| Compound | Space group | Theory | Remark | Result |
|---|---|---|---|---|
| CaFeCuC | No. 129 | r²SCAN | With all its spins parallel, the crystal lies 0.96 meV per spin above this order in r2SCAN, which is far less than in the model. So its spins don't follow the model, and none of these values can be relied on | site-averaged Fe spin moment (incl. induced contributions) 0.89 μB |
| AgCoIrO6 | No. 163 | r2SCAN+U | - | magnetic moment per atom 0.0 μ_B/atom |
| LiPaZrS4 | No. 74 | r²SCAN | - | closest Li–S contact distance 2.46 Å; closest Zr–S contact distance 2.61 Å; closest Pa–S contact distance 2.72 Å |
| TmYAg2Te4 | No. 35 | r2SCAN+rVV10 | - | ΔH_f -1.1 eV atom⁻¹ |
| Sc2Rh5ZnB2 | No. 127 | r²SCAN | - | number of electrons in occupied 3d states per Sc atom 1.7; occupied Sc 3d band center relative to the Fermi level -2.78 eV; number of electrons in occupied 4d states per Rh atom 8.3; occupied Rh 4d band center relative to the Fermi level -3.03 eV; number of electrons in occupied 3d states per Zn atom 10; occupied Zn 3d band center relative to the Fermi level -6.96 eV |
| Pd3Sn2Ge | P21/m | r²SCAN | - | optical dielectric constant (real part, 633 nm) -8.9; ε_2 at 633 nm 26 |
| MnCoGe4 | No. 87 | r²SCAN | - | closest Co–Ge contact distance 2.50 Å; closest Mn–Co contact distance 2.52 Å; closest Mn–Ge contact distance 2.62 Å |
| Rb2CePaS4 | P2/m | r2SCAN+rVV10 | - | magnetic moment per atom 0.0 μ_B/atom |
| PbIn6Cl8 | No. 148 | r2SCAN+rVV10 | - | average Bader charge of Pb 1.30 e; average Bader charge of In 0.76 e; average Bader charge of Cl -0.73 e |
| ilmenite-type AgSbO3 | - | r²SCAN | elastically unstable | mass density 6.67 g/cc |
| CsCrPuO6 | No. 74 | r2SCAN+U | - | number of electrons in occupied 5p states per Cs atom 5.9; occupied Cs 5p band center relative to the Fermi level -7.26 eV; number of electrons in occupied 3d states per Cr atom 3.9; occupied Cr 3d band center relative to the Fermi level -3.72 eV; number of electrons in occupied 6d states per Pu atom 1.6; occupied Pu 6d band center relative to the Fermi level -4.39 eV |
| CsGaH4 | No. 62 | HSE | - | computed minimum direct band gap 5.95 eV; computed band gap including spin-orbit coupling 5.95 eV |
| Mg4Pt2Zn | R-3m | r²SCAN | - | abs. cross section per particle volume (small sphere in water, 400–700 nm) 19 μm²/μm³; abs. cross section per particle volume (small sphere in water, 700–1350 nm) 2.9 μm²/μm³ |
| Yb5Re2O12 | No. 12 | r²SCAN | - | volume 13 Å³ per atom |
| Cs2CaTa6Cl18 | No. 148 | r²SCAN | - | density of states effective mass for electrons 16 m_0; effective density of states for electrons at T = 300 K 1.7e+21 cm⁻³; ΔE to next CB 0.00 eV; effective mass of a hole (m*_h) 8.6 m_0; density-of-states mass m_d* for holes 5.4 m_0; effective DOS N_v (T = 300 K) 3.2e+20 cm⁻³ |
| CuAl2O4 | No. 8 | r2SCAN+U | - | average atomic basin volume of copper from Bader analysis 9.7 Å³; average atomic basin volume of aluminum from Bader analysis 3.3 Å³; average atomic basin volume of oxygen from Bader analysis 12.4 Å³ |